At the MACE-MPA-0 (machine-learned potential) level, Pt7Cu5 (Pmm2) shows a Voigt–Reuss–Hill shear modulus of 69.94 GPa, an aggregate Young's modulus Y (VRH) of 188.3 GPa and a VRH Poisson's ratio of 0.346.
At the BLYP level, MgHfZrZn (P4mm) shows an electronic density of states near the Fermi level (within about 0.4 eV) of 0.759 states/eV per atom.
At the HISS level, a Hf substitutional on Zr (Hf(Zr)) in Zr2Zn3In3 (Pmmm) (site fraction 1/8) shows an electronic density of states near the Fermi level (within about 0.4 eV) of 0.228 states/eV per atom.
At the GGA-PBEsol level, HfIn2 (I41/amd) shows a c33 of 152.3 GPa, a c44 of 50.39 GPa, a VRH Poisson's ratio of 0.286, a longitudinal wave velocity of the polycrystalline aggregate of 3.864 km s⁻¹, a polycrystalline transverse sound velocity of 2.116 km s⁻¹ and a Debye characteristic temperature from elastic data of 253.7 K.
At the r²SCAN level, TaIr4Al5 (P4/mmm) shows a formation energy of -0.89 eV per atom.
According to HISS, SbVO4(001) (P21/c) (7.7 Å slab) (remark: not the ground state) has a maximum local spin moment of 1.575 Bohr magnetons.
According to PET-OMat-S (machine-learned potential), a neutral vacancy on the Ge sublattice (V(Ge)) (site 2 of 4) in Co3NiGe8 (C2) (36-atom supercell, referenced to the pure elements) has a formation enthalpy of 1.34 eV.
At the HSE level, ZrNi5Si (P4/mmm) shows an electronic density of states near the Fermi level (within about 0.4 eV) of 0.241 states/eV per atom.
At the EAM (force field) level, Mo2WPt6Ni3 (Cmmm) shows a Voigt–Reuss–Hill shear modulus of 39.66 GPa, an aggregate Young's modulus Y (VRH) of 111.2 GPa, a maximum phonon frequency at Γ (simulation cell) of 214.4 cm^-1, a VRH Poisson's ratio of 0.402, a longitudinal wave velocity of the polycrystalline aggregate of 3.822 km s⁻¹ and a polycrystalline transverse sound velocity of 1.544 km s⁻¹.
According to r²SCAN, a neutral O vacancy (site 2 of 8) in HfTiSi2O8 (Cm) (36-atom cell) has a maximum host-atom displacement of 0.776 Å.
At the GGA-PBEsol level, Sn substituting for Sb in Y6FeSb2 (P-62m) (16.7% Sn) shows a cell length a of 8.107 Å, a lattice parameter c of 4.106 Å, an average bond length at the dopant site (9 nearest neighbors) of 3.200 Å and a volume change per atom of 0.306 %.
At the LDA level, a (11-20) film of KTl (thickness ≈ 11 Å, Hg substituted for the outermost Tl) (remark: doubtful: the cells may differ in a second way, such as a distortion that only some of them made, so their differences needn't come from the stated change) shows an electronic density of states near the Fermi level (within about 0.2 eV) of 0.772 states/eV per atom.
At the r2SCAN+rVV10 level, a Nb substitutional on Ta (Nb(Ta)) in ZrTaS2Te2 (P3m1) (site fraction 1/4) shows a ΔE_sub of -0.28 eV.
According to r²SCAN, Br substituting for S (5-fold site) in Y2OS2 (P21/c) (1 in 16) has a cell length a of 8.337 Å, a cell parameter along the b axis of 6.902 Å, a lattice parameter c of 6.856 Å, an average bond length at the dopant site (5 nearest neighbors) of 2.979 Å and a volume change per atom of 0.818 %.
According to MACE-MPA-0 (machine-learned potential), the (100) surface of SrIrSi (P4/nmm) (12.2 Å film) has a surface energy γ of 0.94 J m-2.
According to r²SCAN, a (11-20) film of NbInS2 (thickness ≈ 8 Å, Sb substituted for the outermost Nb) has an electronic density of states near the Fermi level (within about 0.2 eV) of 0.099 states/eV per atom.